Calculated properties

crystal & system & theory & remark & free-surface segregation energy from a substitutional site in bulk Ir (negative if bound) (solute on the graphene fracture surface) [eV] \\
\hline
copper at the coincidence interface joining Ir(111) to a graphene bilayer & solute density one per 0.83 nm², 13:16 coincidence cell, 13.9° rotation, graphene strained by -0.5% and -0.5% & r2SCAN+rVV10 & not checked against measurements; an idealized interface, with no sites tried inside the graphene & 2.98 \\